Calculated properties

| Crystal | Functional | Remark | Adsorption energy from the free atom, once it has entered or rearranged the surface [eV] |
|---|---|---|---|
| lone Ru ad-atom on Mg(0001) | r2SCAN+rVV10 | this method missed its lab check on metal adatoms; functionals disagree on its spin; one such structure, met by chance | -4.474 |
| W/β-Mo2N(001) (single adatom, clean surface) | rev-vdW-DF2 | the same calculation in r2SCAN+rVV10 missed its lab check on metal adatoms; one such structure, met by chance | -6.853 |